DFT results

At the rVV10 level, Al2Ge (P6_3/mmc) shows an enthalpy of formation of 0.18 eV atom⁻¹. According to DFT (PBEsol), ordered In0.75Al0.25N (R3m) has a volume per atom of 14.2 Å^3/atom. According to DFT (r2SCAN), Ta2MoNi (P4/mmm) has a volume per atom of 15.5 Å^3/atom. At the HSE03 level, 2H-SiC (P63mc) (-1.2% uniaxial strain along [1-100]) shows a calculated smallest valence-to-conduction band gap at the same k-point of 4.848 eV. Measurements on unstrained SiC (cubic, F-43m) find a smallest direct gap of 6.0 eV (300 K). According to DFT (r2SCAN), La2Cu (Pnnm) has a volume per atom of 32.0 Å^3/atom. According to DFT (PBEsol), fluorite calcium difluoride (+3% biaxial strain in the (110) plane, other dimensions held) has a calculated energy gap of 6.88 eV. In experiments on unstrained CaF2 (Fm-3m), the band gap is 12.1 eV. According to DFT (r2SCAN), Hf4RuAlC2 (P-6m2) has an enthalpy of formation of -0.72 eV atom⁻¹. According to HSE06+BSE, K2TlTaSe4 (I-42m) has an EB of the lowest-lying direct exciton of 0.520 eV and a lowest optically allowed excitonic transition energy of 2.501 eV. According to PBEsol+SOC, Y2CrN (R-3m) (+3% biaxial strain in the (0001) plane, other dimensions held) has a total magnetic moment per atom of 0.94 μB per atom. According to LAK, tantalum diarsenide (P6_222) (at 10 GPa) has a D(E) averaged from about 0.2 eV below to about 0.2 eV above EF of 0.469 states/eV per atom. At the vdW-DF-C09 level, rutile chromium(IV) oxide (P4_2/mnm) (remark: not the ground state) shows a total magnetic moment per atom of 0.00 μB per atom. As measured, it has a saturation moment per atom of 0.667 μB (rutile). According to PET-OMAD-S (machine-learned potential), Hg7S2Se3Te2 (R3m) has a volume per atom of 29.4 Å^3/atom.